Computed values

We ran LDA on Ni₃Fe₂Mn (P4/mmm, no. 123) and found that its average DOS within approximately ±0.2 eV of the Fermi level is 1.174 states/eV per atom, its spin polarization P close to the Fermi level is -17.09 % and its maximum atom-resolved spin moment is 2.130 μB. When NbZrN₂ (P4/mmm, no. 123) (+1.5% strain applied along the [100] axis) is calculated with r2SCAN, the average DOS within approximately ±0.2 eV of the Fermi level is 0.455 states/eV per atom. We ran r2SCAN on NbTaC₂ (R3̄m, no. 166) and found that its average DOS within approximately ±0.2 eV of the Fermi level is 0.320 states/eV per atom and its mean Fermi velocity ⟨vF⟩ is 7.869 10⁵ m/s. When NiAs-type MoN (+1.5% strain applied along the [11̄00] axis) is calculated with PBE, the average DOS within approximately ±0.2 eV of the Fermi level is 0.486 states/eV per atom, the mean Fermi velocity ⟨vF⟩ is 6.705 10⁵ m/s, the energy relative to the unstrained structure is 3.207 meV/atom and the uniaxial stress (tension positive) is 6.612 GPa. We ran PBE on ω-Ta (P6/mmm) and found that its average DOS within approximately ±0.2 eV of the Fermi level is 1.069 states/eV per atom, its mean Fermi velocity ⟨vF⟩ is 4.585 10⁵ m/s, its C11 is 286.4 GPa, its C12 is 174.3 GPa, its C13 is 82.24 GPa and its C33 is 427.2 GPa. We ran PBE+D3(BJ) on VZrS₂Se₂ (Pm, no. 6) and found that its average DOS within approximately ±0.2 eV of the Fermi level is 0.482 states/eV per atom, its spin polarization P close to the Fermi level is 74.33 % and its maximum atom-resolved spin moment is 1.077 μB. When SnZnO2 (P-6m2) (on the lattice of CuZnO2) is calculated with r2SCAN, the average DOS within approximately ±0.2 eV of the Fermi level is 0.197 states/eV per atom and the mean Fermi velocity ⟨vF⟩ is 5.653 10⁵ m/s. We ran GFN1-xTB (tight binding) on Ge₂C₃ (R3m, no. 160) (2 GPa) and found that its average DOS within approximately ±0.2 eV of the Fermi level is 0.179 states/eV per atom. We ran LDA on YHF (F4̄3m, no. 216) (12 GPa) and found that its average DOS within approximately ±0.2 eV of the Fermi level is 0.350 states/eV per atom and its mean Fermi velocity ⟨vF⟩ is 4.957 10⁵ m/s. When WP2 (Cmc21) (+2.4% uniaxial strain along [100]) is calculated with PW91, the average DOS within approximately ±0.2 eV of the Fermi level is 0.191 states/eV per atom. When TiSSe (P63mc) is calculated with r2SCAN (remark: doubtful), the average DOS within approximately ±0.2 eV of the Fermi level is 0.133 states/eV per atom. When CdSnSbBi (R3m, no. 160) (+1.5% equibiaxial strain in (0001)) is calculated with PBEsol, the average DOS within approximately ±0.2 eV of the Fermi level is 0.181 states/eV per atom, the energy relative to the unstrained structure is 3.884 meV/atom and the direction-averaged in-plane stress σip (positive for tension) is 1.208 GPa. We ran LDA on Ru₂MoTiN₂ (P4mm, no. 99) and found that its average DOS within approximately ±0.2 eV of the Fermi level is 0.766 states/eV per atom. When Ir₂AgTi (P4/mmm, no. 123) is calculated with PBEsol, the average DOS within approximately ±0.2 eV of the Fermi level is 0.779 states/eV per atom, the mean Fermi velocity ⟨vF⟩ is 3.098 10⁵ m/s, the free-carrier plasma energy averaged over all directions is 4.304 eV, the ħω_p,ab is 4.624 eV, the unscreened plasma frequency along c is 3.579 eV and the direction-averaged ρλ is 10.04 10⁻¹⁶ Ω m². When anti-CdI2-type Ag₂O is calculated with r2SCAN, the average DOS within approximately ±0.2 eV of the Fermi level is 0.589 states/eV per atom and the mean Fermi velocity ⟨vF⟩ is 3.757 10⁵ m/s. When SnRu₃Nb₃GeSi₂ (Pm, no. 6) is calculated with PBEsol, the average DOS within approximately ±0.2 eV of the Fermi level is 0.537 states/eV per atom. When WC-type NbN (P-6m2) is calculated with PBEsol, the average DOS within approximately ±0.2 eV of the Fermi level is 0.119 states/eV per atom and the energy difference ΔE vs. the rock salt (B1) structure is -166.1 meV/atom. We ran SCAN on tetragonal LaC2 (I4/mmm) and found that its average DOS within approximately ±0.2 eV of the Fermi level is 0.325 states/eV per atom and its mean Fermi velocity ⟨vF⟩ is 7.634 10⁵ m/s. When Al₂IrRh (Fm3̄m, no. 225) is calculated with PW91, the average DOS within approximately ±0.2 eV of the Fermi level is 0.328 states/eV per atom and the mean Fermi velocity ⟨vF⟩ is 4.405 10⁵ m/s. We ran r2SCAN on In₂NiCo (P4/mmm, no. 123) and found that its average DOS within approximately ±0.2 eV of the Fermi level is 0.428 states/eV per atom, its mean Fermi velocity ⟨vF⟩ is 6.128 10⁵ m/s, its spin polarization P close to the Fermi level is -21.55 % and its maximum atom-resolved spin moment is 1.275 μB. When Co₅PtSi₃ (Amm2, no. 38) (with the lattice vectors of PtPd₅Si₃) is calculated with r2SCAN (remark: doubtful: the cell isn't fully relaxed), the average DOS within approximately ±0.2 eV of the Fermi level is 0.553 states/eV per atom, the spin polarization P close to the Fermi level is -41.96 % and the maximum atom-resolved spin moment is 1.699 μB. We ran PBE on WVN₂ (R3̄m, no. 166) (with the lattice vectors of TiWN₂) and found that its average DOS within approximately ±0.2 eV of the Fermi level is 0.920 states/eV per atom, its mean Fermi velocity ⟨vF⟩ is 3.618 10⁵ m/s, its spin polarization P close to the Fermi level is 41.67 % and its maximum atom-resolved spin moment is 1.212 μB. We ran PBEsol on Ru₆NbTa (P4/mmm, no. 123) (+1.5% strain applied along the [100] axis) and found that its average DOS within approximately ±0.2 eV of the Fermi level is 1.143 states/eV per atom and its uniaxial stress (tension positive) is 4.005 GPa. When CsCl-type FeTi (+2.4% equibiaxial strain in (001)) is calculated with PBE (remark: doubtful), the average DOS within approximately ±0.2 eV of the Fermi level is 0.321 states/eV per atom.